{"formula": "VBr2", "sg": "P-3m1, #164", "xc": "r2SCAN+D3(BJ)", "total magnetic moment per atom [μB per atom]": 1.00}
{"formula": "TiGeO4", "sg": "I-4m2, #119", "case": "-1.2% biaxial strain parallel to (110)", "xc": "HISS", "remark": "without LO-TO splitting", "highest Γ-point phonon frequency [1/cm]": 803}